| compound | system | theory | intrinsic atomic orbital charge on Sn [e] | mean intrinsic atomic orbital charge per acetate ligand [e] | mean intrinsic atomic orbital charge per water ligand [e] | mean intrinsic atomic orbital charge per hydroxide ligand [e] | intrinsic atomic orbital charge on the most positive H [e] |
|---|---|---|---|---|---|---|---|
| water-solvated [Sn(C₂H₃O₂)₂(OH)₂(H₂O)₂] complex | octahedral, singlet, ligand bound by 2 carboxyl O; ligand, in any protonation state: acetate | ωB97M-V/SMD//B3LYP-D4 with no outer waters | 1.97 | -0.54 | 0.11 | -0.55 | 0.439 |